Calculated properties

r2SCAN meta-GGA predicts that cubic ThSe (thorium monoselenide) (Fm-3m) has a mass per unit volume of 9.84 g/cm³, a decomposition energy ΔEd (compound minus competing phases) of 8 meV/atom, a cohesive energy of 5.94 eV/atom and a total DOS at the Fermi energy of 0.72 per eV per atom. Experimentally, it has a density of 10.18 g/cm³ (NaCl type, X-ray density, X-ray diffraction).

r²SCAN+rVV10 predicts that tetragonal Bi2Sr4O (I4mm) has a mass per unit volume of 5.95 g/cm³, a decomposition energy ΔEd (compound minus competing phases) of -72 meV/atom and a cohesive energy of 3.97 eV/atom.